DFT results

According to LAK on r²SCAN+rVV10 geometries, hexagonal 2H-MoS₂ (P63/mmc) with S sites 1% occupied by P (3.7×10²⁰ dopants/cm³) (bulk layered crystal, periodic array of neutral dopants, at the undoped r2SCAN+rVV10 lattice, no spin-orbit coupling) (remark: not checked against measurements) has a number of free holes contributed by each dopant atom of 1.

According to DFT-r2SCAN, Si (Fd-3m) with Ga on 0.463% of the Si sites (2.3×10²⁰ cm⁻³) (periodic array of neutral dopants, at the undoped r2SCAN lattice, no spin-orbit coupling) (remark: not checked against measurements) has a number of free holes contributed by each dopant atom of 1.

At the TASK on r²SCAN geometries level, the P-4m2 phase of Si₃Ge with indium substituted for 1.04% of its silicon atoms (3.8×10²⁰ dopants per cm³) (ordered alloy, periodic array of neutral dopants, site beside 2 Si and 2 Ge, at the undoped r2SCAN lattice, site symmetry mm2, no spin-orbit coupling) (remark: not checked against measurements; another form is close in energy, and other methods may prefer it) shows a number of free holes contributed by each dopant atom of 1.

At the DFT-r2SCAN level, heavily doped GaAs (F-43m) with 3.7% substitution of As by Si ([Si] = 8.1×10²⁰ cm⁻³) (periodic array of neutral dopants, at the undoped r2SCAN lattice, no spin-orbit coupling) (remark: not checked against measurements) shows a number of free holes contributed by each dopant atom of 1.